Compound; Space group; Functional; Average volume per atom [Å^3/atom]
SiN2; Pa-3; SCAN+rVV10; 7.3